Computed values

Y2BiTe in P4/mmm by SevenNet-0 (machine-learned potential) -> ΔE vs. R-3m order 24.38 meV atom⁻¹
CdSnPb2Te4 in R3m, R3m site ordering, fraction of unlike pairs = 10% by PET-OMAD-S (machine-learned potential) -> ΔE vs. R-3m order 2.295 meV atom⁻¹
La4AgZn2Al in C2/m, C2/m order by BEEF-vdW (remark: doubtful: it includes the strain energy of another functional's geometry) -> ΔE vs. R-3m order -1.624 meV atom⁻¹
La2SbSe in Fd-3m by DFT-HSE06 (remark: doubtful: it includes the strain energy of another functional's geometry) -> ΔE vs. R-3m order -0.995 meV atom⁻¹